Computed values

CH8N4O4Te in P-1, +1% biaxial strain in the (100) plane by RS-DDH → theoretical lowest direct band-gap energy E_dir 6.215 eV